Computed values

Q: What does PBEsol give for Cd2SSe [C2/m] (remark: doubtful: it relaxed to a cell whose proportions differ from the given one's by over 8%)?
A: The total-energy difference E − E(ordered I41/amd) is -0.358 meV/atom.

Task: estimate the HSE06 result for Pb2STe [C2/m].
Answer: total-energy difference E − E(ordered I41/amd) -32.65 meV/atom

Task: estimate the PET-OMat-S (machine-learned potential) result for BiLa2Te [Pmmn].
Answer: total-energy difference E − E(ordered I41/amd) 3.240 meV/atom